Calculated properties

compound & space group & theory & magnetic moment [μ_B/atom] \\
\hline
TiTa10Nb3C7 (titanium tantalum niobium carbide) & P3 & DFT-r2SCAN & 0.00 \\
CuGe2BP4 & I-42m & HSE06+D3 & 0.00 \\
BaSiI & Pmm2 & DFT-r2SCAN & 0.00 \\
gadolinium titanate pyrochlore & - & DFT-r2SCAN & 0.00 \\
ordered Hg0.75Cd0.25Br2 & R-3m & r²SCAN+rVV10 & 0.00 \\
Ni3CuGe6 (nickel copper germanide) & I4/mmm & DFT-r2SCAN & 0.00 \\
Sc2Nb3Cu & P4/mmm & DFT-r2SCAN & 0.00 \\
Ti2VMoC4 & R-3m & DFT-r2SCAN & 0.00 \\